Simulation summary

According to rev-vdW-DF2, atomic silicon incorporated interstitially just below the (100)-oriented Cu surface (1.7 Si atoms/nm², most stable site 2.15 to 4.3 Å deep) (remark: metastable, as a structure with a displaced host atom lies over 1 eV lower) has a vibrational wavenumber of Si in the frozen host (lowest of its three modes) of 335 1/cm, a median of the three silicon vibration frequencies in the rigid-lattice approximation of 337 1/cm and a highest of the three Si normal-mode frequencies in a rigid host of 415 1/cm.